{"compound": "Sc3GaO", "space_group": "Pm-3m", "method": "r2SCAN", "r2SCAN resistivity of a square wire of width 8 nm at 300 K, including any spin-orbit correction [uOhm cm]": 49.3, "Drude momentum relaxation time of electrons at 300 K in r2SCAN, with any spin-orbit coupling correction included [fs]": 11.4, "phonon-limited resistivity at 77 K from the Ziman formula (r2SCAN, including any spin-orbit correction) [uOhm cm]": 3.45, "r²SCAN intraband plasma frequency with spin-orbit coupling correction, if any [eV]": 3.64, "phonon-limited TCR at 300 K [% per K]": 0.396, "r2SCAN electrical resistivity anisotropy ratio (max/min, including any SOC correction)": 1.00}
{"compound": "monoclinic Ba3Pd4As4", "space_group": "C2/m", "method": "r2SCAN", "r2SCAN resistivity of a square wire of width 8 nm at 300 K, including any spin-orbit correction [uOhm cm]": 85.1, "Drude momentum relaxation time of electrons at 300 K in r2SCAN, with any spin-orbit coupling correction included [fs]": 5.6, "phonon-limited resistivity at 77 K from the Ziman formula (r2SCAN, including any spin-orbit correction) [uOhm cm]": 21.29, "r²SCAN intraband plasma frequency with spin-orbit coupling correction, if any [eV]": 2.95, "d ln ρe-ph/dT at T = 300 K (r2SCAN, SOC-corrected where applicable) [% per K]": 0.343, "r2SCAN electrical resistivity anisotropy ratio (max/min, including any SOC correction)": 2.22}